Calculated properties

We ran DFT-HSE06 on V2MoCr (F-43m, #216) ((001) in-plane biaxial strain of +3%) and found that its DOS within ~0.2 eV of EF is 0.730 states/eV per atom, its Fermi-surface average of vF is 5.698 10⁵ m/s, its elastic strain energy is 26.48 meV per atom and its average in-plane stress (σxx + σyy)/2 (tensile > 0) is 11.17 GPa.